DFT results

compound, symmetry, method, result
GdIrSi3, I4mm, r²SCAN, ωp 3.77 eV; r.m.s. Fermi speed 5.83 ×10⁵ m/s; ρλ 21.7 ×10⁻¹⁶ Ω m²; smallest principal plasma frequency 3.42 eV; largest principal plasma frequency 3.94 eV; product of bulk resistivity and mean free path (ρ0λ) along the optimal axis 20.7 ×10⁻¹⁶ Ω m²
Na5Ti2F13, C2/m, r2SCAN shifted to the HSE06 gap, optical absorption edge at 1 μm⁻¹ (direct transitions only) 6.37 eV; calculated offset of the absorption onset above the band gap 0.13 eV; optical absorption edge at 10 μm⁻¹ (direct transitions only) 6.92 eV; α at 589 nm (direct transitions only) 0.00 per μm; ideal solar cell efficiency for a 0.5 μm thick absorber with direct absorption only 0.0 %
C18H24N2O4, P-1, r2SCAN+rVV10, energy offset between the first and second valence bands 0.01 eV
BaMo2O4(PO4)2, P21/c, r²SCAN, electron band mass 6.80 m_0
TiNbAuZn, Pmmm, r²SCAN, interband part of Im ε(ω) at a photon energy of 0.5 eV 94; interband part of Im ε(ω) at a photon energy of 0.75 eV 60; interband part of Im ε(ω) at a photon energy of 1 eV 37; interband part of Im ε(ω) at a photon energy of 1.25 eV 23; interband part of Im ε(ω) at a photon energy of 1.5 eV 18; interband part of Im ε(ω) at a photon energy of 2 eV 15
Li4Hg, I4/m, r²SCAN, "spectral width of the hyperbolic regime 0.00 eV; mean ε2 over 800–2500 nm (interband only, no Drude term) 26"
RbNb3VCl11, Pnma, r2SCAN+U, "mh* along b 28 m_0; m*h,a 34 m_0"
La2IrPt3Ge4, P-4m2, r²SCAN, average Bader volume per La atom 20.7 Å^3; average Bader volume per Ir atom 21.9 Å^3; average Bader volume per Pt atom 22.6 Å^3; average Bader volume per Ge atom 15.2 Å^3
Ni15Cu4Zn, P4/mmm, r²SCAN, calculated bandgap energy 0.00 eV
WPt2Cu, P4/mmm, r²SCAN, absorption cross section per unit volume of a small sphere in water from 400 to 700 nm 10 μm²/μm³; absorption cross section per unit volume of a small sphere in water from 700 to 1350 nm 3.7 μm²/μm³
Sr8GaAl2, C2/m, r²SCAN, second-order elastic constant C11 32.4 GPa; second-order elastic constant C12 12.1 GPa; second-order elastic constant C13 9.5 GPa; second-order elastic constant C22 43.6 GPa; second-order elastic constant C23 13.4 GPa; second-order elastic constant C33 36.3 GPa
C8H9NS, P21/c, r2SCAN+rVV10, second-order elastic constant C11 18.5 GPa; second-order elastic constant C12 6.9 GPa; second-order elastic constant C13 11.0 GPa; second-order elastic constant C22 15.7 GPa; second-order elastic constant C23 11.2 GPa; second-order elastic constant C33 28.6 GPa
CsScCl3, P63/mmc, r2SCAN+rVV10, "CIE 1976 lightness 32; a* 18; CIE 1976 b* coordinate 4; CIE 1976 a,b chroma 18"
Ca2Ir3Al, P63/mmc, r²SCAN, second-order elastic constant C11 216 GPa; second-order elastic constant C12 130 GPa; second-order elastic constant C13 82.8 GPa; second-order elastic constant C33 226 GPa; second-order elastic constant C44 37.3 GPa
ordered Rb0.5Li0.5GaH4, R-3, r²SCAN, formation energy relative to the convex hull 10 meV atom⁻¹; crystal binding energy relative to isolated atoms 2.43 eV per atom; mass per unit volume 2.40 g/cm³
HfO2, Pca21, r²SCAN, "m*h,a 1.2 m_0; c-axis hole effective mass 2.6 m_0; mh* along b 6.6 m_0"